rev-vdW-DF2//r²SCAN+rVV10 gives bis(ethylcyclopentadienyl)ruthenium adsorbed on a full inhibitor layer of hexafluoroacetylacetone (enol) (bound by Hhfac → C5HO2F6* + ½ H2; 2.5 per nm²) on clean (0001) facet of Ru (surface cell area 1.57 nm²) (remark: not checked against measurements) a molecular adsorption energy (negative if bound) of -0.62 eV.
rev-vdW-DF2//r²SCAN+rVV10 gives HfCl4 adsorbed on a full inhibitor layer of 1,2,4-triazole (bound by triazole → C2H3N3*; 2.7 per nm²), less one molecule per cell, on clean (110) facet of W (surface cell area 1.48 nm²) (remark: not checked against measurements) a molecular adsorption energy (negative if bound) of -3.04 eV.
rev-vdW-DF2//r²SCAN+rVV10 predicts that CF3C2H4SH adsorbed on amorphous Si3N4 with 4.3 NH2 and 4.3 NH per nm² (1.16 nm² cell) (remark: not checked against measurements; one patch of a glass that a learned potential made; the slab has a lower form) has a molecular adsorption energy (negative if bound) of -0.72 eV.
rev-vdW-DF2//r²SCAN+rVV10 gives bis(cyclopentadienyl)ruthenium adsorbed on a full inhibitor layer of acetic acid (bound by AcOH + OH* → C2H3O2* + H2O; 0.7 per nm²) on SiOCH model surface of methylated a-SiO2 (2.8 Si-CH3/nm², 1.4 OH/nm²) (surface cell area 1.45 nm²) (remark: not checked against measurements; one patch of a glass that a learned potential made; the slab may have a lower form) a molecular adsorption energy (negative if bound) of -0.51 eV.
r²SCAN+rVV10 predicts that SiH2I2 adsorbed on bare Cu(111) (0.88 nm² cell) (remark: the adsorbed molecule has a nearly broken bond) has a molecular adsorption energy (negative if bound) of -2.56 eV.
r²SCAN+rVV10 gives bis(cyclopentadienyl)dihydridomolybdenum adsorbed on a full inhibitor layer of aniline (bound by aniline + OH* → C6H6N* + H2O; 4.5 per nm²) on amorphous Al2O3 with 7.2 OH/nm² (surface cell area 1.11 nm²) (remark: not checked against measurements; one patch of a glass that a learned potential made; the slab has a lower form) a molecular adsorption energy (negative if bound) of -0.50 eV.
rev-vdW-DF2//r²SCAN+rVV10 gives (diisopropylamino)silane adsorbed on a full inhibitor layer of (dimethylamino)trimethylsilane (bound by SiMe3(NMe2) → SiC5H14N* + ½ H2; 2.0 per nm²), less one molecule per cell, on clean (110) facet of Mo (surface cell area 1.54 nm²) (remark: not checked against measurements) a molecular adsorption energy (negative if bound) of -3.11 eV.
rev-vdW-DF2//r²SCAN+rVV10 gives tricarbonyl(trimethylenemethane)ruthenium adsorbed on a full inhibitor layer of 3-hexyne (bound by hexyne + H* → C6H11*; 2.5 per nm²), less one molecule per cell, on amorphous HfO2 with 6.7 OH/nm² (surface cell area 1.19 nm²) (remark: not checked against measurements; one patch of a glass that a learned potential made) a molecular adsorption energy (negative if bound) of -0.69 eV.
rev-vdW-DF2//r²SCAN+rVV10 predicts that TiCl4 adsorbed on a full inhibitor layer of butanethiol (bound by BuSH + OH* → C4H9S* + H2O; 2.7 per nm²) on amorphous TiO2 with 4.1 OH per nm² (1.46 nm² cell) (remark: not checked against measurements; one patch of a glass that a learned potential made) has a molecular adsorption energy (negative if bound) of -1.31 eV.
HSE06-D3(BJ)//r²SCAN+rVV10 gives (1-ethyl-1,4-cyclohexadiene)(ethylbenzene)ruthenium adsorbed on OH-terminated a-WO3 (4.1 OH/nm²) as a model for tungsten native oxide (surface cell area 1.46 nm²) (remark: not checked against measurements; an electron probably moves on adsorption; crowded by its periodic images; its electronic state is in doubt; may be too low, as electrons probably enter the slab's coarsely sampled conduction band; one patch of a glass that a learned potential made; the adsorbed molecule is an ion) a molecular adsorption energy (negative if bound) of -1.17 eV.
rev-vdW-DF2//r²SCAN+rVV10 gives MoO2Cl2 adsorbed on a full inhibitor layer of diethyl sulfide (bound by Et2S → C2H5S* + C2H5*; 2.2 per nm²) on bare (100) face of TiN (surface cell area 1.78 nm²) (remark: not checked against measurements) a molecular adsorption energy (negative if bound) of -2.49 eV.
HSE06-D3(BJ)//r²SCAN+rVV10 predicts that RuO4 adsorbed on AlN(0001) with three NH2 and one NH3 per four surface Al atoms (surface cell area 1.00 nm²) (remark: not checked against measurements; the polar slab has an unscreened field) has a molecular adsorption energy (negative if bound) of -0.43 eV.